First-principles data

AgTlI$_{2}$ [I4/mcm] (-0.5% biaxial strain in the (001) plane) was studied in HSE06@PBE, where its calculated band gap equals 1.8 eV.